According to r2SCAN, a neutral Ta monovacancy in ordered Ta<sub>0.5</sub>Nb<sub>0.5</sub>Ru<sub>2</sub>Co (space group P4/mmm) (32-atom cell, from the pure elements) (remark: doubtful) has a defect formation enthalpy ΔH<sub>f</sub> of 4.71 eV.